At the DFT-r2SCAN level, a near-interface C dangling bond (three C–Si back bonds) in model 3 of polar-face 4H-SiC/SiO2 after F addition (0.9 Å from the SiO2/4H-SiC(000-1) C-face interface (interface 2), on the 4H-SiC side) (remark: one site in one model; a lower structure may be missing; a nearby site is lower; a lower state of another sort isn't counted; includes a wider rearrangement of the stack; the same calculation in HSE06 missed its lab check) shows a thermodynamic charge-state transition energy (0/-2) measured from the valence band top of 4H-SiC of 2.46 eV.